First-principles data

- YAlSn2 (P4/mmm), neutral Y-on-Sn antisite, 32-atom cell: PBEsol density of electronic states g(E) within roughly 0.4 eV on either side of the Fermi level 0.500 states/eV per atom
- InGa3 (P4mm), Ge substituting for In, 1 in 8: OFR2 density of electronic states g(E) within roughly 0.4 eV on either side of the Fermi level 0.397 states/eV per atom
- NiSiP2 (P-4m2), neutral Ni vacancy, 32-atom cell: PBEsol density of electronic states g(E) within roughly 0.4 eV on either side of the Fermi level 0.414 states/eV per atom
- IrAg8 (I4/mmm), neutral Ag vacancy (next to 10 Ag and 2 Ir), 27-atom cell: r2SCAN density of electronic states g(E) within roughly 0.4 eV on either side of the Fermi level 0.460 states/eV per atom